DFT results

Task: estimate the HSE06 result for the (100) face of triclinic Pd₁₃Rh₂ (space group P1̄) (9.0 Å thick layer).
Answer: theoretical E_g 0.00 eV

Task: estimate the HISS result for the (001) surface of MgCdO2 (space group Pmmn) (12.8 Å film).
Answer: theoretical E_g 2.30 eV

Task: estimate the r²SCAN result for the (010) surface of Pd2Ni3GeSi3 (space group Amm2) (5.4 Å film).
Answer: theoretical E_g 0.00 eV

Task: estimate the HSEsol result for the (101) face of tetragonal Ag₂TeI₄ (space group I4/m) (11.0 Å thick layer).
Answer: theoretical E_g 2.40 eV